Computed values

Cu<sub>2</sub>AgNi in R3m, (11-20)-oriented surface, 3.9-Å-thick slab / MACE-MPA-0 (machine-learned potential) / surface energy per unit area: 1.29 J/m^2
SnCoTcTi in F-43m / DFT-LDA / calculated energy band gap: 0.00 eV
CuRh<sub>5</sub> in P4/mmm, (110)-oriented surface, 3.8-Å-thick slab / SevenNet-0 (machine-learned potential) / surface energy per unit area: 1.60 J/m^2
Sn<sub>3</sub>ZnPb<sub>4</sub>Se<sub>4</sub>Te<sub>4</sub> in C2/m / r2SCAN meta-GGA / volume: 30.2 Å³ per atom
Au<sub>5</sub>Ag in P-1 / r2SCAN meta-GGA / electronic density of states near the Fermi level (within about 0.4 eV): 0.255 states/eV per atom
BaSrW2O8 in I-4m2, neutral O vacancy (site 2 of 2), 36-atom cell / DFT (PBEsol) / calculated HOMO-LUMO gap: 1.915 eV
Ti<sub>5</sub>O in C2/c, v<sub>Ti</sub>[0] (site 1 of 3), 36-atom supercell / HSE06 hybrid DFT / electronic density of states near the Fermi level (within about 0.4 eV): 0.505 states/eV per atom
Ba3RhC3N3 in P63/m, (0001) surface, 11.5 Å film / r2SCAN+SOC (remark: doubtful: it includes the strain energy of another functional's geometry) / surface energy per unit area: 0.58 J/m^2